DFT results

r2SCAN ΔSCF on r2SCAN+rVV10 geometries gives a surface Zn atom (bonded to 3 O, and to C of the adsorbate; 1.2 Å below the adsorbate-free surface's top heavy atom) beside intact adsorbed acetylacetone (enol) on hydroxylated wurtzite ZnO(0001), with 5.6 bridging OH per nm² (coverage 0.92 per nm²) (remark: the slab has an unscreened polarization field; at best metastable, as a reacted form is lower; a bond of the surface opens) a relaxation contribution to the Zn 2p3/2 chemical shift with respect to the substrate peak of -0.22 eV.